Computed values

GeHf3O8 (space group No. 215); r2SCAN meta-GGA; calculated density: 9.57 g/cm3; decomposition energy (negative if stable): 13 meV/atom; cohesive energy Ec: 7.11 eV atom⁻¹
cubic BaO3Zr (space group No. 221); r2SCAN meta-GGA; calculated density: 6.18 g/cm3; decomposition energy (negative if stable): -52 meV/atom; cohesive energy Ec: 6.85 eV atom⁻¹; vs experiment: density 6.26 g/cm³ (cubic, theoretical density)